Computed values

| Compound | System | Method | Remark | ΔE_B(Ni 2p3/2) relative to the substrate line [eV] |
|---|---|---|---|---|
| pristine NiSi(010) in the Pnma setting with b as the smallest lattice parameter | surface Ni atom (bonded to 4 Si, and to 2 C of the adsorbate; 0.2 Å above the adsorbate-free surface's top heavy atom) beside reacted Pt(MeCp)Me3 (split into C2H6Pt (on Ni and Si), C6H7 (on Ni and Si) and CH3 (on Si)), adsorbate coverage of 0.89 per nm² | PBEsol ΔSCF on r2SCAN+rVV10 geometries | its lab check passed, but had no case like this; the thin slab distorts; the surface is metastable, as it has a lower form; other products may be lower | -0.71 |